Computed values

| compound | space group | case | theory | remark | result | experiment |
|---|---|---|---|---|---|---|
| ZnBe3ReN5 | Cc | - | DD-r2SCANH with spin-orbit coupling | - | computed band gap 2.21 eV | - |
| GdMg6Pt3 | P-6m2 | - | DFT-r2SCAN | the magnetic order is undecided | largest atomic moment 7.05 μB; magnetisation 0.00 T; size of the spin polarisation at Fermi level 0.0 %; lead of parallel spins over the best other order -1.1 meV per magnetic atom | - |
| Co3CuNi4 | I4/mmm | - | DFT-r2SCAN | - | net magnetic moment 1.06 μB/atom | - |
| F6Mn2Rb | Imma | - | r2SCAN+U | - | net magnetic moment 1.00 μB/atom | - |
| Hg3Te2Cl2 | I213 | - | DFT-r2SCAN | - | net magnetic moment 0.00 μB/atom | - |
| Au3BrS | R3m | - | HSE06+D3 | - | computed band gap 2.90 eV | - |
| VO | Pmmn | - | r2SCAN+rVV10 | - | formation energy -2.28 eV/atom | VO (face-centred cubic, NaCl type, Fm-3m): formation enthalpy -432 kJ/mol (298 K) |
| Ca3Y4Te5Br8 | C2/m | - | r2SCAN+rVV10 | - | net magnetic moment 0.00 μB/atom | - |
| Cl5CsHg4 | Cm | - | r2SCAN, of the electrons alone | - | refractive index 1.969; birefringence 0.466 | - |
| Cl2SW | I-4m2 | - | r2SCAN+U | - | volume 32.1 Å³/atom | - |
| CFe7Zn | I-4m2 | - | DFT-r2SCAN | - | volume 11.4 Å³/atom | - |
| CoO6U2 | P321 | - | DFT-HSE06 | - | computed least direct gap 3.62 eV; density 8.72 g/cm³ | - |
| P2S8 | C2/c | - | r2SCAN+D4 | - | volume 25.0 Å³/atom | - |
| FeLi3O4 | C2/c | - | r2SCAN+U | - | volume 8.2 Å³/atom | - |
| CoNiSn | P63/mmc | - | r2SCAN+rVV10 | - | net magnetic moment 0.00 μB/atom | - |
| F8GeRe | P4/mmm | - | r2SCAN+rVV10 | - | volume 11.7 Å³/atom | - |
| Ga5Ir4Nb4 | P-43m | - | DFT-r2SCAN | - | net magnetic moment 0.00 μB/atom | - |
| sodium tetrachloromercurate(II) (Na2HgCl4) | Imma | - | DFT-r2SCAN | - | net magnetic moment 0.00 μB/atom | - |
| F8GeTh | P21/m | - | r2SCAN+rVV10 | - | density 5.74 g/cm³; energy above competing phases -42 meV/atom; cohesive energy 5.31 eV/atom | - |
| MnBrF2 | P4/mmm | - | r2SCAN+U | - | computed band gap 0.00 eV | - |
| CaO5SiSn | C2/c | - | DFT-r2SCAN | - | density 4.52 g/cm³; energy above competing phases -3 meV/atom; cohesive energy 5.78 eV/atom | density 4.3 g/cm³ (malayaite) |
| B6CaMo2 | R-3m | - | DFT-PBE | - | net magnetic moment 0.00 μB/atom | - |
| spinel iron(II) orthogermanate | - | - | a test of r2SCAN+U's magnetic order (no splitting calculated) | - | mean altermagnetic splitting in HSE06 0.000 eV | - |
| rhombohedral perovskite CuLaO3 | - | start: r²SCAN | DFT (r2SCAN) | - | band gap of the r2SCAN run from which G0W0 starts 0.57 eV | - |
| AsNU | P4/nmm | - | r2SCAN+rVV10 | - | density 9.90 g/cm³; energy above competing phases 5 meV/atom; cohesive energy 5.93 eV/atom; states at Fermi level 0.83 per eV per atom | - |
| Cr5B3 | I4/mcm | - | DFT-PBE | - | density 6.61 g/cm³; energy above competing phases -8 meV/atom; cohesive energy 5.34 eV/atom; states at Fermi level 0.78 per eV per atom | - |
| cesium hexafluorotantalate(V) (CsTaF6) | R-3 | - | G0W0 from r2SCAN | - | least direct gap by G0W0 from r2SCAN 11.29 eV; excess of the least direct gap over the band gap by G0W0 from r2SCAN 0.02 eV | - |
| Sr2NI | R-3m | - | DFT-r2SCAN | - | density 4.85 g/cm³; cohesive energy 3.71 eV/atom | - |
| C2Li2MgO6 | C2/m | - | DFT-HSE06 | - | computed band gap 6.70 eV | - |
| Cd2InLiTe4 | I-42m | - | DFT-HSE06 | - | net magnetic moment 0.00 μB/atom | - |
| Cr3O8 | Pnnm | element: Li | r2SCAN+U | - | mean binding energy of Li in the voids 4.90 eV per atom; mean voltage on filling with Li 4.90 V; swelling on filling with Li -8.7 %; Li atoms taken up per formula unit 1; energy above rivals once filled with Li -13 meV per atom | - |
| Rb2FeTiO4 | Cmc21 | - | r2SCAN+U | - | volume 18.5 Å³/atom | - |